r²SCAN on HSE06 geometries gives a nearest-neighbor v_Ga–Te_As pair in zinc-blende gallium arsenide (charge 0, spin 1, about C3v symmetry, nucleus: Ga with 4 As at 2.44 to 2.47 Å, 2.44 Å from the atom with the most spin, mean of 3 alike) (remark: the ground state is unsure; probably depends on the cell's size; the isotropic part lacks core polarization; in a test radical the isotropic part was over 25% off the all-electron value) an isotropic ⁶⁹Ga hyperfine coupling a of -17.5 MHz and an axial ⁶⁹Ga hyperfine coupling b (A∥ = a + 2b) of 0.96 MHz.
G0W0@ωB97X-D3(BJ)//ωB97X-D3(BJ) predicts that gaseous GeHCl2 (name: dichlorogermyl radical) (remark: not checked against measurements) has a binding energy of occupied level 1 (counted from the highest, with levels of like energy grouped) of 9.5 eV, a binding energy of occupied level 2 (counted from the highest, with levels of like energy grouped) of 11.9 eV, a binding energy of occupied level 3 (counted from the highest, with levels of like energy grouped) of 12.2 eV, a binding energy of occupied level 4 (counted from the highest, with levels of like energy grouped) of 12.7 eV, a binding energy of occupied level 5 (counted from the highest, with levels of like energy grouped) of 13.1 eV and a binding energy of occupied level 6 (counted from the highest, with levels of like energy grouped) of 13.7 eV.
ωB97M-V/SMD//B3LYP-D4 gives the aqueous cleavage of the Si-O bond of Si(OH)3-OB(OH)3⁻ (a cluster model of borosilicate glass) by HF2⁻ with NH4⁺ (3 further explicit waters, etchant at 1 mol/L, its parts already together, associative path) (remark: this method missed its lab check) an electronic energy of the reactant complex relative to the separated reactants of -77.8 kJ/mol, an electronic energy of the first transition state relative to the separated reactants (Si-F forms) of -41.6 kJ/mol, an electronic energy of the first intermediate relative to the separated reactants (adduct) of -62.0 kJ/mol, an electronic energy of the second transition state relative to the separated reactants (H transfer) of -30.6 kJ/mol, an electronic energy of the second intermediate relative to the separated reactants (adduct) of -68.1 kJ/mol and an electronic energy of the third transition state relative to the separated reactants (Si-O breaks) of -61.9 kJ/mol.
rev-vdW-DF2 on r²SCAN+rVV10 geometries predicts that the reaction Zn-O + CH3OH → Zn-OCH3 + H-O of one molecule with one Zn-O bond in amorphous InGaZnO4 (at one 2.01 Å bond picked as typical, with the attacked Zn bonded to 4 O, and the leaving O to 2 Zn and 2 In at angles of 107°, 118° and 127° to the bond) (remark: the same calculation in r2SCAN+rVV10 missed its lab check on reaction energies; a learned potential made the glass; other bonds change too; the search is unsure in glasses with a metal; the molecule falls apart with no barrier; includes a lasting rearrangement of the glass) has a reaction energy (from the free gas and the empty glass, negative if favourable) of 2.30 eV.
r²SCAN+rVV10 gives the reaction SiH3* + H* → SiH2* + H2(g) (elimination from an adsorbed fragment; the group's H leaves with the other site's H) at neighbouring atoms of two dimers in one row (Ge-SiH3 and Ge-H) on otherwise H-covered Ge(001)-2×1 (2.56 nm² cell) a Si-H distance at the transition state (a bond that the reaction breaks) of 2.53 Å, a Ge-H distance at the transition state (a bond that the reaction breaks) of 2.56 Å and a lower bound on the transition state's imaginary frequency of 218 cm-1.
PBE0-D3(BJ)/SMD//B3LYP-D4 gives the wet-etch step in which aqueous OH⁻ breaks the Si-O bond of the SiO2 cluster model Si(OH)F2-OSiH3 (no further explicit waters, etchant at 1 mol/L, associative path) (remark: this method missed its lab check; with so few waters the separated reactants lie too high, so the etchant seems too reactive) a Gibbs energy of the reactant complex relative to the separated reactants (25 °C) of -87.9 kJ/mol, a Gibbs energy of the first transition state relative to the separated reactants (Si-O forms and H transfer, 25 °C) of -13.4 kJ/mol, a Gibbs energy of the intermediate relative to the separated reactants (adduct, 25 °C) of -108.9 kJ/mol, a Gibbs energy of the second transition state relative to the separated reactants (Si-O breaks, 25 °C) of -44.8 kJ/mol and a Gibbs energy of the product complex relative to the separated reactants (25 °C) of -79.6 kJ/mol.
HISS gives a Si vacancy near the interface of Si2N2O on Si(001) (5.2 Å into the Si from interface 1, at a site bonded to 4 Si, Fermi level at the VBM of Si, against Si) (remark: one site in one model; a nearby site is lower; a lower state of another sort isn't counted; not checked against measurements) a formation energy (charge +1) of 3.74 eV, a formation energy (charge -1) of 4.97 eV and a formation energy (charge -2) of 6.43 eV.
ωB97M-V//ωB97X-D3(BJ) predicts that an intermediate of the gas-phase silylation Rh(hfac)(CO)2 + SiHCl3 → Rh(SiCl3)(CO)2 + Hhfac (singlet, whose only reacting bonds are the old Rh-O and the new Rh-Si; Hhfac: hexafluoroacetylacetone (enol), hfac: hexafluoroacetylacetonate) (remark: not checked against measurements) has an enthalpy at 298 K relative to the separated reactants of -12.6 kJ/mol.
RPBE//rev-vdW-DF2 predicts that the reaction Rh(C2H4)2(Cp)* + H* → Rh(C2H4)2* + CpH* on Rh(211) precovered with 11.2 H per nm² (slab cell with a surface area of 1.78 nm²) (remark: only an estimate, as no saddle converged; the clean surface's cell may differ in width; the clean surface's value is doubtful; it binds differently on the clean surface) has an energy of the transition state less that on the clean surface, both relative to the gas of 0.89 eV.
RPBE ΔSCF on r²SCAN+rVV10 geometries predicts that a Cl atom (in ClSi; bonded to Si) of reacted SiCl2 (split into ClSi (on W) and Cl (on W)) on pristine W(110) (θ = 0.88 nm⁻²) (remark: its lab check passed, but had no case like this; other products may be lower) has a core-level Cl 2p3/2 binding energy (from the Fermi level, calibrated to one measured line) of 198.99 eV.
LAK + Landauer transport predicts that interstitial N at the Σ5 (310)[001] symmetric tilt grain boundary in θ-CuAl2 (solute coverage 2.2 atoms/nm²) (remark: the same calculation in r2SCAN missed its lab check on pure metals' clean boundaries; may include another fault beside the boundary; may not be converged) has a specific resistance added to the clean boundary's of 0.355 fΩ m², a specific resistance of 0.879 fΩ m², a mean electron reflection probability of 44.4 % and a Landauer conductance per area of 0.5049 ×10¹⁵ S/m².
HSE06 hybrid DFT gives Ti on Ga's site next to a vacancy of Ga in β-Ga2O3 (C2/m) (charge +1, spin 1/2, on the Ga site with 4 O at a mean 1.84 Å and the Ga site with 4 O at a mean 1.84 Å, about C2 symmetry, nucleus: Ga with 6 O at 1.92 to 2.10 Å, 1.99 Å from the atom with the most spin, mean of 4 alike) (remark: the ground state is unsure; may be spin-contaminated; the isotropic part lacks core polarization) an isotropic ⁶⁹Ga hyperfine coupling a of -81.6 MHz and an axial ⁶⁹Ga hyperfine coupling b (A∥ = a + 2b) of -0.72 MHz.
ωB97X-D3(BJ) gives the transition state of the gas-phase protolysis MoO2I2 + (CH3)2NNH2 → MoO2(CH3N(CH3)NH)I + HI (via the spin-singlet route) a Mo-I distance (breaking bond) of 4.05 Å, a Mo-I Mayer bond order (breaking bond) of 0.08, a H-N distance (breaking bond) of 1.11 Å, a H-N Mayer bond order (breaking bond) of 0.66, a Mo-N distance (forming bond) of 2.12 Å and a Mo-N Mayer bond order (forming bond) of 0.99.
r²SCAN+rVV10//rev-vdW-DF2 predicts that AlH(CH3)2Cl adsorbed on the Al-terminated Ni2Al3(10-11) surface (remark: the same calculation in rev-vdW-DF2 missed its lab check) has a formation energy (against Al(s), CH4(g), HCl(g) and H2(g)) of -2.06 eV.
LAK on r²SCAN geometries predicts that a Ga atom (bonded to 4 O at 1.80 to 1.94 Å) (the lower in coupling of 2 such) in amorphous In-Ga-O with In:Ga = 1:5 (quenched, defect-free, sample ID 5) (remark: such values missed their lab check; a learned potential made the glass) has a quadrupole coupling C_Q of ⁷¹Ga of 18.6 MHz.
HSE06 ΔSCF on r²SCAN geometries gives a nearest-neighbor B_Mg–B_Mg pair in rock-salt magnesium oxide (charge +2, atom: O with 1 B at 1.38 Å and 3 Mg at 2.07 to 2.15 Å, 1.4 Å from the defect) (remark: such values missed their lab check) a core-level O 1s binding-energy shift (relative to the perfect crystal) of 2.24 eV.